According to HSE06, an O vacancy near the interfaces of ZrO2 over SiO2 on Si(001) (1.8 Å inside the amorphous ZrO2 layer from interface 3 (second SiO2/ZrO2 boundary), 3 Zr neighbours bonded) (remark: one site in one model; one charge is only metastable; the glass itself may hold the carrier; this method missed its lab check) has a vertical CTL (0 → +1) referenced to the Si VBM of 0.43 eV, an E_relax after vertical transition (0 → +1) of 0.87 eV and a mass-weighted structural difference between the equilibrium geometries in charge states +1 and 0 of 3.8 amu^½ Å.

At the HSE06 level, a silicon vacancy (V_Si) in the vicinity of the Si(001)-Si2N2O interface (0.9 Å into the Si from interface 2, at a site bonded to 1 N + 1 O + 2 Si) (remark: one site in one model; the carrier is trapped on other atoms nearby; a broken-symmetry spin state; this method missed its lab check) shows a vertical CTL (0 → -1) referenced to the Si VBM of 1.04 eV, an E_relax after vertical transition (0 → -1) of 0.25 eV, a vertical CTL (-1 → 0) referenced to the Si VBM of 0.52 eV, an E_relax after vertical transition (-1 → 0) of 0.27 eV and a mass-weighted structural difference between the equilibrium geometries in charge states 0 and -1 of 2.2 amu^½ Å.

According to HSE06, a Si vacancy near the interface of Si3N4 on Si(111) (4.6 Å into the Si from interface 1, at a site bonded to 4 Si) (remark: one site in one model; one charge is only metastable; a nearby site is lower; a lower state of another sort isn't counted; this method missed its lab check) has a vertical CTL (+2 → +1) referenced to the Si VBM of -0.18 eV, an E_relax after vertical transition (+2 → +1) of 0.15 eV and a mass-weighted structural difference between the equilibrium geometries in charge states +2 and +1 of 1.8 amu^½ Å.